DFT results

Crystal	Symmetry	Case	Method	Remark	Result
H2O2 + InCl2(AsH2)(H2O) reaction yielding H2O + InCl2(OAsH2)(H2O) in water	-	undissociated molecules at 1 mol/L in pure water, no explicit solvent	ωB97M-V/C-PCM//B3LYP-D4	checked against only a few measurements	reaction Gibbs energy ΔrG at 25 °C -243.9 kJ mol⁻¹
Ce-doped antipolar orthorhombic HfO2 (Pbca, 12.5% cation substitution, dopants filling neighboring cation planes one after another, planes normal to the polar-phase b axis)	-	stress-free, Hf28Ce4O64 cell	DFT-LDA	-	shortest cell edge in the pseudocubic setting 5.016 angstrom; intermediate axis length of the pseudocubic unit cell 5.056 angstrom; maximum pseudocubic lattice parameter 5.207 angstrom
monoclinic HfO2	P2_1/c	baddeleyite structure, axes a < b < c, β = 100°, in uniaxial strain normal to (001), lateral lattice held	r2SCAN meta-GGA	on a k-mesh that may miss the band edges	computed bandgap under a tensile strain of 7.5% 4.74 eV; computed bandgap under a tensile strain of 9% 5.14 eV
CaF2	Fm-3m	O on F's site next to interstitial H, charge 0, C3v symmetry, local vibrational mode: the highest of 2, mainly a stretch of O-H	r2SCAN meta-GGA	-	mode kinetic energy fraction on the defect H 0.94; mode kinetic energy fraction on the defect O 0.06; angle of the mode eigenvector to a ⟨111⟩ axis at the defect's hydrogen atom 0 °